1. amorphous In-Ga-Zn oxide (In:Ga:Zn = 1:4:1), O atom (bonded to 2 Ga and 1 Zn; 3.23 Å from the defect) at an O vacancy holding two H (charge +2; as one H on metal and a hydroxyl; the missing O was bonded to 3 Ga and 1 Zn; nearest metals Ga at 1.8 Å, Ga at 2.0 Å, Ga at 2.4 Å, Zn at 2.7 Å and Ga at 3.5 Å): HSE06 on r²SCAN geometries (remark: such values missed their lab check; a learned potential made the glass; the sign means little, as η is near 1) oxygen-17 quadrupolar coupling C_Q 3.97 MHz